Simulation summary

- the gas-phase reaction Al(iPr-amd)(CH3)2 → Al(CH3CH(CH3)NC(CH3)NCHCH3)(CH3)2 + CH3, iPr-amd: N,N'-diisopropylacetamidinate: ωB97M-V//PBE0-D3(BJ) (remark: not checked against measurements) ΔH<sub>rxn</sub> at 298 K 325.1 kJ mol⁻¹